When TaTiCaNaO6 (Pc) is calculated with r2SCAN meta-GGA, the density is 5.64 g/cm³, the energy above competing phases is 12 meV/atom and the cohesive energy is 6.43 eV/atom.

When ZnLaCa2 (Cmcm) is calculated with r²SCAN+rVV10, the density is 3.58 g/cm³, the energy above competing phases is 74 meV/atom, the cohesive energy is 2.67 eV/atom and the states at Fermi level is 0.69 per eV per atom.